{"formula": "Hf8C3N3S2", "sg": "P-3m1", "case": "Va_C^{×} center (site 2 of 2), vs. pure elements, 48 atoms/cell", "xc": "GGA-PBEsol", "defect formation energy [eV]": 1.99}